First-principles data

Calculations on CaCdV2O7 [#5] with HSE06 yield a mean distance from Ca to its 6 nearest neighbours of 2.371 Å and a mean distance from Cd to its 6 nearest neighbours of 2.321 Å.

With HSE06, we obtain for Ca3V2O8 [#12] a mean distance from Ca to its 6 nearest neighbours of 2.440 Å.

With HSE06, we obtain for SrCa3Ge2S8 [C2] a mean distance from Ca to its 6 nearest neighbours of 2.885 Å and a mean distance from Sr to its 6 nearest neighbours of 2.994 Å.